DFT results

With DFT-r2SCAN, we obtain for hexagonal Ni3CaB2 (space group P6422) a modulus of the boron nuclear quadrupole coupling e²Qq/h of 0.574 MHz and a highest B NQR frequency of 0.291 MHz. With r²SCAN+rVV10, we obtain for monoclinic ZnLiKCl4 (space group P21/m) an average atomic basin volume of potassium from Bader analysis of 21.5 Å^3, an average atomic basin volume of lithium from Bader analysis of 3.8 Å^3, an average atomic basin volume of zinc from Bader analysis of 12.1 Å^3 and an average atomic basin volume of chlorine from Bader analysis of 32.5 Å^3. Calculations on rhombohedral Ga2Mn2Cr3 (space group R-3m) with DFT-r2SCAN yield a second-order elastic constant C11 of 198 GPa, a second-order elastic constant C12 of 42.4 GPa, a second-order elastic constant C13 of 34.1 GPa, a second-order elastic constant C33 of 211 GPa, a second-order elastic constant C44 of 46.3 GPa and a second-order elastic constant C14 of 39.9 GPa. With DFT-r2SCAN, we obtain for tetragonal AgLiO (space group I4/mmm) a distance to the convex hull of 0.0 meV per atom, a cohesive energy of 3.55 eV atom⁻¹ and a density of 5.49 g/cm³. Calculations on monoclinic SrSe3 (space group Pc) with r²SCAN+rVV10 yield a shear elastic modulus of 14.0 GPa, an E of 36.9 GPa, a lateral contraction ratio ν of 0.32, a density of 4.77 g/cm³, a hydrostatic bulk modulus of 34.0 GPa and a universal anisotropy factor A_U of 0.76. With DFT-r2SCAN, we obtain for cubic GaPdNiMn (space group F-43m) an enthalpy of formation of -0.4 eV atom⁻¹. Calculations on Sr2Pt3Zn6 (space group P-62m) with DFT-r2SCAN yield a shortest Pt–Zn bond length of 2.53 Å, a distance between nearest zinc atoms of 2.53 Å and a shortest Sr–Pt bond length of 3.21 Å. With r²SCAN+U, we obtain for triclinic PdNiF5 (space group P-1) an enthalpy of formation of -1.8 eV atom⁻¹.